First-principles data

- trigonal NaLiSc₂S₄ (P3m1, trigonal), superlattice, 3/3 stacking: AM05 electron effective mass 0.86 m_e
- hexagonal Cs₂MnCdBr₆ (P6̄m2, hexagonal), superlattice, 2/2 stacking: LDA+U (remark: not the ground state) electron effective mass 0.34 m_e
- monoclinic Sc₂InAlN₄ (Pm, monoclinic): WC electron effective mass 0.25 m_e
- orthorhombic NaCuZrS₃ (Cmcm, orthorhombic): r2SCAN (remark: doubtful) electron effective mass 0.68 m_e